Simulation summary

alpha-quartz silica, O interstitial paired with S incorporated on the O sublattice, charge -2, atom: Si with 3 O at 1.65 to 1.67 Å and 1 S at 1.97 Å, 2.0 Å from the defect
functional: PBEsol ΔSCF on r2SCAN geometries
remark: such values missed their lab check; the frozen core may make Si's shifts 10 to 20% too large
Si 2p core-level shift (CLS) referenced to the ideal bulk crystal: -2.95 eV

Mo (Im-3m), under a constant hydrostatic pressure of 8 GPa, in tension along [100], other stresses relaxed, stress and strain counted from the hydrostatic state
functional: DFT (r2SCAN)
ε_trans (⊥ load, ⊥ [010]) at ε_axial = +1%: -0.3 %
ε_trans (⊥ load, ⊥ [010]) at ε_axial = +2.5%: -0.6 %
ε_trans (⊥ load, ⊥ [010]) at ε_axial = +5%: -1.2 %
ε_trans (⊥ load, ⊥ [010]) at ε_axial = +7.5%: -1.9 %
ε_trans (⊥ load, ⊥ [010]) at ε_axial = +10%: -2.5 %
ε_trans (⊥ load, ⊥ [010]) at ε_axial = +12.5%: -3.3 %

non-crystalline InGaZnO4, O atom (bonded to 1 In and 3 Zn; 3.98 Å from the defect) at an O vacancy (charge +2; the missing O was bonded to 2 In and 2 Zn; nearest metals Zn at 2.2 Å, In at 2.3 Å, In at 2.4 Å, Zn at 2.5 Å and Zn at 3.4 Å)
functional: DFT (r2SCAN)
remark: such values missed their lab check; a learned potential made the glass
¹⁷O quadrupolar coupling constant C_Q: 3.36 MHz
EFG asymmetry parameter η: 0.63

the gas-phase dissociation ZnCl(OCH2CF3)⁺ → ZnCl + OCH2CF3⁺ (rearranged)
functional: ωB97M-V//ωB97X-D3(BJ)
remark: not checked against measurements
0 K dissociation energy: 1.26 eV

adsorbate-free Si(001)-2×1 with SB steps in the rebonded configuration, reaction SiHCl(g) → SiHCl* (addition to dangling bonds; the Si atom bridges the two sites) at two neighbouring rebonded atoms at a step's foot (bare Si and bare Si), 4.73 nm² simulation cell
functional: RPBE//r2SCAN+rVV10
remark: not checked against measurements; a structure isn't fully relaxed; its electronic state is in doubt; the steps were kept buckled, though a level form with spins is lower in some methods
reaction energy relative to the separated reactants: -2.67 eV

amorphous Si3N4 with 4.3 F and 4.3 NH per nm², band of the N-H stretch of NH bonded to two Si (3 modes per cell), slab model with a cell area of 1.2 nm²
functional: DFT-PBEsol
remark: not checked against measurements; one small patch, and a learned potential made the glass
integrated IR absorption intensity per cell, polarised along the surface normal: 53 km/mol

alpha-germanium, substitutional Si, at the measured lattice, charge 0, Td symmetry, atom: the defect's Si, with 4 Ge as neighbours
functional: DFT (r2SCAN)
Einstein wavenumber ν̃_E in the stiffest direction with the remaining atoms held fixed: 349 cm-1
ν̃_E (intermediate-stiffness axis, all other atoms fixed): 349 cm-1
Einstein wavenumber along the softest principal axis (all other atoms fixed): 348 cm-1

amorphous HfO2 surface with an OH density of 6.7 nm⁻², reaction O-H* + Hf(NMe2)4 → O-Hf(NMe2)3* + HNMe2 (Hf(NMe2)4 = tetrakis(dimethylamido)hafnium) at a full inhibitor layer of trimethoxy(propyl)silane (bound by Si(nPr)(OMe)3 + H* → SiC5H13O2* + CH4O; 2.5 per nm²), less one molecule per cell,, 1.19 nm² surface unit cell, gas-phase pressure of 10 Pa
functional: transition-state theory on ωB97M-V//r2SCAN+rVV10
remark: not checked against measurements; from a constrained structure, not a true saddle; one patch of a glass that a learned potential made; the top may be a constrained point on the way into the layer; with estimated vibrations
Arrhenius activation energy of the reaction from the adsorbed state at 250 °C: 0.71 eV
log10[k(250 °C)/s⁻¹] for the adsorbed precursor state reacting: 0.6
log k_b (base 10, backward reaction, s⁻¹) at 250 °C: 6.9
log10 of the probability of reaction per gas-surface collision at 250 °C: -9.4

4H-silicon carbide, Pt incorporated on the C sublattice, Wyckoff 2a site, 4-fold coordinated by Si, mean neighbour distance 1.89 Å
functional: DD-RSH-CAM
remark: spin-orbit coupling matters here, and is left out; less sure for a partly filled d or f shell; a charge may not be stable
E(2+/+) - E_VBM: 2.19 eV
E_CBM - E(2+/+): 1.15 eV
E(+/0) - E_VBM: 2.38 eV
E_CBM - E(+/0): 0.96 eV
E(0/-) - E_VBM: 3.26 eV
E_CBM - E(0/-): 0.07 eV

layered hexagonal AlN alloyed with Zn and Ti (16.7% and 16.7% of the cation sublattice, respectively), flat layers imposed, σ = 0, single SQS configuration, Al32Zn8Ti8N48
functional: DFT-PBEsol
remark: not checked against measurements
energy referenced to the wurtzite polymorph: 120.6 meV per formula unit

polar orthorhombic (Pca21) ZrO2 with Gd on 12.5% of the cation sites and compensating vacancies on 3.12% of the O sites, (111) film at +2% biaxial strain, one quasi-random Zr28Gd4O62 cell, single domain, axis 1 the long one and 3 along the polarization as counted from fluorite
functional: DFT (r2SCAN)
remark: not checked against measurements; the polar phase is strongly distorted; a more distorted form of the stress-free polar phase is lower; functionals disagree widely
piezoelectric strain coefficient d33,f of a clamped thin film, normal to the film plane: 6.42 pm/V

gaseous WCpH2, name: (cyclopentadienyl)dihydridotungsten
functional: r2SCAN-D4//ωB97X-D3(BJ)
remark: not checked against measurements
negative-ion vertical detachment energy: 1.07 eV